DFT results

When tetragonal Sc12IrIn3 (space group P4/mmm) is calculated with r2SCAN, the resistivity times mean free path along worst axis is 45.0 ×10⁻¹⁶ Ω m² and the spin polarisation of current is 11 %.
We ran r2SCAN on orthorhombic LaY2In2 (space group Cmcm) and found that its resistivity times mean free path along worst axis is 74.8 ×10⁻¹⁶ Ω m².